r2SCAN+U gives Nb₂Mn₂O₇ (space group C2/m, monoclinic) a spacing between the uppermost valence band and the next one of like spin of 0.07 eV.